SrCaFe(PO4)2 (space group P-1); r2SCAN+U; magnetization M: 0.00 Bohr magnetons per atom
La2Zn4Ga3Al (space group P-4m2); r²SCAN; L* value: 80; a*: 0.00; yellowness (b*): 1; C* (CIELAB color): 1
La6Zn2Al (space group Immm); r²SCAN; plasma frequency ωp: 1.81 eV; rms Fermi velocity ⟨v_F²⟩^(1/2): 1.78 ×10⁵ m/s; bulk resistivity × electron mean free path: 29.2 ×10⁻¹⁶ Ω m²; ωp,min: 1.79 eV; maximum plasma frequency: 1.83 eV; ρ0λ along the best axis: 29.0 ×10⁻¹⁶ Ω m²
C26H27NO4 (space group P1); r2SCAN+rVV10; conduction-band effective mass: 5.90 m_e
Li2ZnSiSe4 (space group I-4); r²SCAN; splitting of the top two valence bands: 0.10 eV
PrNpO4 (space group R-3m); r²SCAN (remark: 4f levels left out); E_above_hull: 0.0 meV per atom; calculated density: 8.94 g/cm3; μ_net without 4f moments: 2 μB per formula unit
Sr3Au2Sn4 (space group C2/m); r²SCAN; shear elastic modulus: 25.9 GPa; tensile modulus: 66.2 GPa; Poisson's ratio σ: 0.28; calculated density: 7.25 g/cm3; bulk modulus B: 46.9 GPa; elastic anisotropy (universal index): 0.55
Ag4Au2Sn3 (space group C2/m); r²SCAN; number of electrons in occupied 5p states per Sn atom: 2.9; normalized first moment of the occupied Sn 5p projected density of states about EF: -3.29 eV
Fe5Pd7 (space group C2/m); r²SCAN; shear elastic modulus: 55.1 GPa; tensile modulus: 150 GPa; Poisson's ratio σ: 0.36; calculated density: 10.1 g/cm3; bulk modulus B: 175 GPa; elastic anisotropy (universal index): 1.8
Li4AlRhO6 (space group C2); r²SCAN; N(EF): 0.19 per eV per atom
Sr3DyRhO6 (space group R-3c); r²SCAN; splitting of the top two valence bands: 0.00 eV
LiBa2CuH6 (space group Fm-3m); HSE; computed minimum direct band gap: 1.97 eV; computed fundamental gap including spin–orbit effects: 1.97 eV